Ag-In compound Ag₆In in R3̄ by r2SCAN meta-GGA => bare plasma frequency ω_pl 7.80 eV, Fermi-surface rms average of v_F 12.2 ×10⁵ m/s, product of electrical resistivity ρ and carrier mean free path λ 10.4 ×10⁻¹⁶ Ω m², minimum plasma frequency 7.77 eV, max. plasma freq. 7.81 eV, ρ_0λ along the best axis 9.95 ×10⁻¹⁶ Ω m²